Calculated properties

1. hydroxylated monoclinic HfO2(-111) surface (2.3 terminal OH/nm², 2.3 bridging OH/nm²), surface O atom (bonded to 2 H and Hf; donating an H bond to Cl; 0.1 Å above the adsorbate-free surface's top heavy atom) beside reacted GeCl4 (split into Cl3Ge (on Hf and O) and Cl (on Hf)), at a coverage of 0.76/nm²: r2SCAN ΔSCF on r2SCAN+rVV10 geometries (remark: its lab check passed, but had no case like this; other products may be lower) E_B(O 1s) (adsorbate-free surface E_vac = 0, calibrated to one experimental line) 538.79 eV, O 1s core-level shift with respect to the substrate line 3.59 eV, O 1s core-level shift excluding final-state screening, relative to the same line of the substrate 1.79 eV, final-state (screening) contribution to the O 1s binding energy shift from the substrate line 1.80 eV